{"compound": "Nd6Mg3O2N2Se6F2", "space_group": "P-1", "system": "(-213) surface", "method": "DFT (r2SCAN)", "surface energy [J/m²]": 0.8}